First-principles data

formula, case, method, remark, equilibrium charge state at EF = EC in 4H-SiC [e]
interstitial C near the interface of SiO2 on the polar faces of 4H-SiC, "2.1 Å into the amorphous SiO2 from interface 1, the Si face, (0001), of 4H-SiC against SiO2, bonded to 1 O at charge +2, bonded to 1 H + 1 O + 1 Si at charge -1", r²SCAN, one site in one model; shallow levels aren't counted; its rebonding leaves an atom further out short of a bond; the defect moves or rebonds away from this site; its depth differs with its charge, 0.00